First-principles data

Formula	Space group	Case	Method	Remark	⁶⁷Zn isotropic hyperfine interaction A_iso [MHz]	⁶⁷Zn dipolar hyperfine coupling T (A∥ = a_iso + 2T) [MHz]
wurtzite ZnO	P63mc	Ag on Zn's site next to N on O's site, charge +3, spin 1/2, about Cs symmetry, nucleus: Zn with 4 O at 1.91 to 2.00 Å, 4.39 Å from the atom with the most spin, mean of 2 alike	r²SCAN on HSE06 geometries	the isotropic part lacks core polarization	1.05	0.10